Simulation summary

crystal & case & method & remark & atoms-in-molecules (AIM) charge on Ta in the ground state [e] & Bader atomic charge q(Ta) in the core-hole final state, hole charge counted [e] \\
\hline
TaN(100) (cubic, clean, distorted) & surface Ta atom (bonded to 5 N, and to Si of the adsorbate; 0.5 Å below the adsorbate-free surface's top heavy atom) beside intact adsorbed SiHCl3, adsorbed at an areal density of 0.65/nm² & r²SCAN on r²SCAN+rVV10 geometries & the thin slab distorts; the surface is metastable, as it has a lower form; partly dissociated, with a bond stretched by over 18%; at best metastable, as a reacted form is lower & 1.75 & 1.23 \\